Computed values

Compound & Symmetry & Case & Functional & Remark & Result & lab value \\
\hline
tantalum tungsten carbide (Ta$_{2}$WC$_{3}$) & C2/m, no. 12 & - & r2SCAN meta-GGA & - & mean density of states in a window of roughly ±0.4 eV centred on E$_{F}$ 0.352 states/eV per atom & - \\
InGaAl4N6 & P3m1 & -0.75% biaxial strain in the (0001) plane & DFT (PBEsol) & - & harmonic mean of the directional hole effective masses 0.759 m₀; E(ε) − E(0) 1.685 meV per atom; direction-averaged in-plane stress σ$_{ip}$ (positive for tension) -3.051 GPa & - \\
Zr-Ti-Ga-Al compound Zr$_{3}$TiGaAl$_{3}$ & Pm, no. 6 & - & r2SCAN+D3(BJ) & - & density of states at the Fermi level 0.649 states/eV per atom & - \\
AgIn & P-6m2 & +1.5% biaxial strain in the (0001) plane & PET-OMat-S (machine-learned potential) & - & E(ε) − E(0) 4.043 meV per atom; direction-averaged in-plane stress σ$_{ip}$ (positive for tension) 1.788 GPa & - \\
Ga4PN3 & P-43m & +1% biaxial strain in the (111) plane & DFT (PBEsol) & - & cell volume per atom 13.5 Å³/atom & - \\
SnGeSe$_{2}$ & R-3m, no. 166 & biaxially strained by -0.5% in the (0001) plane & r2SCAN meta-GGA & - & cell volume per atom 24.5 Å³/atom & - \\
tetragonal yttrium oxide chloride & - & - & DFT (PBE) & - & lowest optical phonon frequency at Γ (imaginary shown as negative) 83.36 cm⁻¹ & - \\
hafnium nitride (Hf$_{4}$N$_{3}$) & I4/mmm, no. 139 & biaxially strained by -1% in the (001) plane & r2SCAN meta-GGA & - & mean density of states in a window of roughly ±0.2 eV centred on E$_{F}$ 0.402 states/eV per atom; E(ε) − E(0) 4.118 meV per atom; direction-averaged in-plane stress σ$_{ip}$ (positive for tension) -5.124 GPa & - \\
Mo-Ni compound MoNi & P4/mmm, no. 123 & biaxially strained by +0.8% in the (001) plane & DFT-LDA & - & mean density of states in a window of roughly ±0.2 eV centred on E$_{F}$ 1.054 states/eV per atom; ⟨v$_{F}$⟩ 3.925 10⁵ m/s; E(ε) − E(0) 1.284 meV per atom; direction-averaged in-plane stress σ$_{ip}$ (positive for tension) 2.612 GPa & - \\
SnSi$_{4}$Ge$_{5}$ & Cm, no. 8 & - & DFT-LDA & - & cell volume per atom 21.7 Å³/atom & - \\
InAlLa$_{2}$GeSi & Imm2, no. 44 & +1.5% uniaxial deformation along [100] & DFT (PBEsol) & - & cell volume per atom 23.9 Å³/atom & - \\
γ-copper monochloride & - & uniaxial [001] strain of +2%, laterally clamped & GFN1-xTB (tight binding) & - & theoretical band gap 1.74 eV & unstrained CuCl (sphalerite, F-43m): band gap 3.4 eV (4.2 K, direct) \\
sodium lanthanum titanate & Cmmm, no. 65 & - & DFT (PBE) & doubtful & formation energy from the elements -3.02 eV per atom & - \\
CdHgZn2S4 & P3m1 & -3% biaxial strain in the (0001) plane, other dimensions held & r2SCAN meta-GGA & - & harmonic mean of the directional hole effective masses 0.387 m₀ & - \\
scheelite-type thorium orthogermanate & - & - & r2SCAN meta-GGA & - & theoretical band gap 4.88 eV & - \\
GeBi2Se2Te2 & - & sheet & rev-vdW-DF2 & - & nearest-neighbor distance averaged over all atoms 2.914 Å; thickness d from the bottommost to the topmost atom 10.96 Å; lattice parameter a 4.198 Å; average distance from the Bi site to its 6 nearest neighbors 3.061 Å & - \\